{"formula": "4H-carborundum", "sg": "P63mc", "case": "Ti on the Si site paired with Mg on the Si site, 4H polytype, charge 0, spin 1, on the quasi-cubic site of Si and the quasi-cubic site of Si, about C1 symmetry, nucleus: Si with 4 C at 1.84 to 1.88 Å, 3.78 Å from the atom with the most spin", "xc": "PBEsol on HSE06 geometries", "remark": "the ground state is unsure; the isotropic part lacks core polarization", "isotropic ²⁹Si hyperfine coupling a [MHz]": 8.36, "axial ²⁹Si hyperfine coupling b (A∥ = a + 2b) [MHz]": 0.20}
{"formula": "elemental silicon", "case": "interstitial Cu atom paired with substitutional Sn, charge 0, spin 1/2, about C2v symmetry, nucleus: Si with 3 Si at 2.34 to 2.37 Å, 1 Cu at 2.44 Å and 1 Sn at 2.59 Å, 2.44 Å from the atom with the most spin, mean of 2 alike", "xc": "r2SCAN on HSE06 geometries", "remark": "probably depends on the cell's size; the isotropic part lacks core polarization", "isotropic ²⁹Si hyperfine coupling a [MHz]": -28.8, "axial ²⁹Si hyperfine coupling b (A∥ = a + 2b) [MHz]": 0.44}
{"formula": "alpha-quartz SiO2", "sg": "P3221", "case": "Ge on Si's site next to S on O's site, charge +1, spin 1/2, about C1 symmetry, nucleus: Si with 3 O at 1.58 to 1.59 Å and 1 S at 2.18 Å, 2.18 Å from the atom with the most spin", "xc": "DFT-HSE06", "remark": "the isotropic part lacks core polarization", "isotropic ²⁹Si hyperfine coupling a [MHz]": 20.0, "axial ²⁹Si hyperfine coupling b (A∥ = a + 2b) [MHz]": 0.49}
{"formula": "zinc-blende SiGe", "sg": "F-43m", "case": "P on Ge's site next to interstitial O, an ordered alloy, charge 0, spin 1/2, about Cs symmetry, nucleus: Si with 1 P at 2.32 Å and 3 Ge at 2.37 to 2.41 Å, 2.32 Å from the atom with the most spin, mean of 2 alike", "xc": "DFT-HSE06", "remark": "this charge is never the stable one; probably depends on the cell's size; sensitive to the k-mesh; the isotropic part lacks core polarization", "isotropic ²⁹Si hyperfine coupling a [MHz]": -66.6, "axial ²⁹Si hyperfine coupling b (A∥ = a + 2b) [MHz]": -5.67}